Computed values

When tetragonal (P42/nmc) Hf0.5Zr0.5O2 with Ga on 12.5% of the cation sites and compensating vacancies on 3.12% of the O sites (stress-free, one quasi-random Hf14Zr14Ga4O62 cell) is calculated with LDA (remark: not checked against measurements; the tetragonal cell is distorted, and is tetragonal only on average), the one third of the trace of the optical dielectric tensor is 5.21.
We ran r2SCAN+rVV10 on the reaction [C2H5O]* + MoOCl4 → Cl* + [C2H5O]MoOCl3 at a full inhibitor layer of ethanol (bound by EtOH + OH* → C2H5O* + H2O; 5.4 per nm²) on amorphous Al2O3 with 7.2×10¹⁴ OH/cm² (1.11 nm² cell) (remark: not checked against measurements; one patch of a glass that a learned potential made; the slab has a lower form) and found that its reaction energy from the separated reactants to the adsorbed products is -0.69 eV and its energy of the separated products relative to the separated reactants is -0.56 eV.
We ran r²SCAN on an O atom (bonded to 1 In, 2 Ga and 1 Zn at 1.87 to 2.61 Å) in amorphous multicomponent oxide with In, Ga and Zn cations in a mole ratio of 1:2:1 (defect-free, quenched sample 4) (remark: such values missed their lab check; a learned potential made the glass) and found that its ¹⁷O C_Q is 3.79 MHz and its quadrupolar asymmetry is 0.39.
When the reaction O-H* + HfCp2Me2 → O-Hf(C5H5)2Me* + CH4 (HfCp2Me2 = bis(cyclopentadienyl)dimethylhafnium) at a full inhibitor layer of (dimethylamino)trimethylsilane (bound by SiMe3(NMe2) + H* → SiC3H9* + C2H7N; 2.5 per nm²) on amorphous HfO2 with 6.7 OH per nm² (1.19 nm² cell, gas at 10 Pa) is calculated with transition-state theory on optB88-vdW//r2SCAN+rVV10 (remark: not checked against measurements; one patch of a glass that a learned potential made; with estimated vibrations), the Arrhenius Ea of the reaction from the adsorbed state at 250 °C is 2.06 eV, the base-10 logarithm of the unimolecular rate constant from the adsorbed state in s⁻¹ at 250 °C is -8.6, the log kb (base 10, backward reaction, s⁻¹) at 250 °C is -11.8, the Arrhenius activation energy for product desorption into the gas phase at 250 °C is 0.09 eV, the lg(k_des/s⁻¹) for gaseous product desorption, T = 250 °C is 12.0 and the log10 of the reaction probability at 250 °C is -17.7.
We ran RPBE on migration of the He interstitial in CaF2-type cobalt disilicide (path: the lowest for long-range travel) (remark: not checked against measurements) and found that its migration barrier is 3.00 eV, its pressure derivative of the migration barrier, dE_m/dP is 8.4 Å³, its lowest slope of migration energy vs. tensile biaxial strain in the (001) plane among hop orientations is -95 meV/%, its strain derivative of the migration barrier for biaxial strain in the (001) plane (tensile positive), maximum over orientations is -53 meV/%, its smallest signed change in migration barrier per unit tensile strain over all orientations, uniaxial stress along [100] is -29 meV/% and its upper limit over orientations of the slope of hopping barrier versus tensile strain, uniaxial loading along [100] is -4 meV/%.
When the gas-phase reaction SnMe3(O2CH) → SnMe3 + O2CH is calculated with PBE0-D3(BJ) (remark: not checked against measurements), the BDE at 298 K is 389.9 kJ mol⁻¹ and the ΔS of reaction at T = 298 K and p = 1 bar is 170 J/(mol K).
We ran harmonic transition-state theory on r2SCAN+rVV10//rev-vdW-DF2 on SiF3CH3* → SiF2CH3* + F* on W(110) (remark: the same calculation in rev-vdW-DF2 missed its lab check on barriers; DFT didn't follow the whole path) and found that its log10 of the forward rate constant in s⁻¹ at 200 °C is 9.5, its log10 of the forward rate constant in s⁻¹ at 300 °C is 9.9, its log10 of the forward rate constant in s⁻¹ at 400 °C is 10.1, its log₁₀(k_−1/s⁻¹), reverse step, per site with θ = 1 for each reacting adsorbate, T = 300 °C is 3.9 and its log10 of the reactive sticking coefficient at 300 °C is -2.0.
We ran RPBE//rev-vdW-DF2 on *SiH3I → *SiH3 + *I on the Ni/Si-terminated NiSi(111) facet (remark: the saddle is mainly another motion than the bond's breaking; the reactant is unbound in this method, so this means little) and found that its Ea from the adsorbed reactant is 0.35 eV.
When an O atom (bonded to 4 In; 3.81 Å from the defect) at an O vacancy (charge 0; the missing O was bonded to 1 In, 1 Ga and 1 Zn; nearest metals Zn at 1.7 Å, In at 1.8 Å, Ga at 2.4 Å, Zn at 2.9 Å and In at 3.2 Å) in amorphous In-Ga-Zn oxide (In:Ga:Zn = 2:1:2) is calculated with r²SCAN (remark: not checked against measurements; a learned potential made the glass; with the core hole its sign may differ), the initial-state O 1s core-level binding energy shift relative to the O average in the defect-free film is -0.23 eV and the initial-state contribution to the O 1s binding energy shift, referenced to the same atom with no defect present is 0.00 eV.
When heavily indium-doped 3C-SiC (F-43m, doping concentration 1.8×10²¹ cm⁻³, 3.7% C-site substitution) (periodic array of neutral dopants, at the undoped r2SCAN lattice, no spin-orbit coupling) is calculated with HSE06 on r2SCAN geometries (remark: not checked against measurements; one dopant per cell can't show mixed charge states), the ratio of free-carrier concentration in the host bands to dopant concentration is 0.00.
When an O vacancy in amorphous InGaZnO4 (168-atom sample no. 8, Fermi level at the conduction band minimum, against ½O2) is calculated with HSE (remark: a learned potential made the glass; not checked against measurements; corrected for the glass's own relaxation), the defect formation energy at the lowest-energy site, q = +2 is 2.15 eV.
When Ba-substituted perovskite SrTiO3 (4 Ba on Sr sites per 8 formula units) (one quasi-random cell, (001) film at +3% biaxial strain, space group Ama2, pseudocubic axes a ≤ b) is calculated with LDA (remark: not checked against measurements; for one orientation of the dopants; omits the quantum motion that keeps real SrTiO3 non-polar; includes local shifts around the defects), the mean polar off-centring of titanium along the a axis is 0.148 Å, the average Ti polar off-centering along b is 0.148 Å and the average polar displacement of Ti along c is 0.000 Å.
When an In dangling bond (backed by two P and one O) near the interface of Al2O3 on In-terminated InP(001) (0.5 Å into the InP from interface 1, the upper cation-terminated (001) face of InP against Al2O3, total charge 0, reaction: In• + H2 → In-H + H) is calculated with LC-ωPBE (remark: one path at one site in one model; the released atom ends up bonded, not free; not checked against measurements), the energy of the initial state with respect to the neutral dangling bond plus free H2 is 0.04 eV, the apparent reaction barrier measured from the isolated neutral dangling bond and gaseous H2 is 1.20 eV and the reaction energy ΔEr with non-interacting reactants and non-interacting products is 1.51 eV.
When the bcc W(110) / 7 atomic planes of Ti-terminated rock-salt TiN(111) / bcc W(110) junction (listed from the bottom up, matched at 10:9:10 surface cells, strained by up to 1.3%, close-packed rows parallel) is calculated with r²SCAN (remark: an idealized interface), the interlayer gap between the lower W and the TiN is 2.35 Å, the min. W-N interatomic distance, W/TiN (bottom interface) is 3.58 Å and the min. W-Ti interatomic distance, W/TiN (bottom interface) is 2.72 Å.
We ran r2SCAN on HSE06 geometries on a complex of H in an interstitial position and a missing N atom in beta-silicon nitride (charge -1, spin 1/2, on the N site with 3 Si at a mean 1.74 Å, about C1 symmetry, nucleus: Si with 3 N at 1.79 to 1.82 Å, 2.79 Å from the atom with the most spin) (remark: this charge is never the stable one; the isotropic part lacks core polarization) and found that its ²⁹Si isotropic hf coupling (Axx + Ayy + Azz)/3 is 46.0 MHz and its ²⁹Si anisotropic HFCC A_aniso (A∥ = A_iso + 2A_aniso) is -12.0 MHz.
When an O atom (bonded to 3 In and 1 Ga; 2.87 Å from the defect) at an O vacancy holding two H (charge 0; as two H on metals; the missing O was bonded to 4 In; nearest metals In at 1.9 Å, In at 2.4 Å, In at 2.6 Å, In at 3.5 Å and In at 3.6 Å) in amorphous In-Ga-Zn oxide (In:Ga:Zn = 2:1:1) is calculated with r²SCAN (remark: not checked against measurements; a learned potential made the glass; includes a lasting rearrangement of the glass; with the core hole its sign may differ), the initial-state O 1s core-level binding energy shift relative to the O average in the defect-free film is 0.70 eV and the initial-state contribution to the O 1s binding energy shift, referenced to the same atom with no defect present is 0.62 eV.